{"formula": "NH-terminated TiN(111) (1 ML of NH on the sites of the next N layer)", "case": "C atom (in CO2; bonded to 2 O, and to N of the surface) of reacted CO2 (turned into CHNO2 (with NH from the slab, on Ti)), coverage = 1.08/nm2", "xc": "r2SCAN+rVV10", "remark": "an idealized termination; other products may be lower", "shortest C–O bond length [Å]": 1.23, "d_max(C–O) [Å]": 1.48, "carbon–nitrogen bond distance to the surface [Å]": 1.30, "height relative to the topmost heavy atom of the surface before adsorption [Å]": 1.5}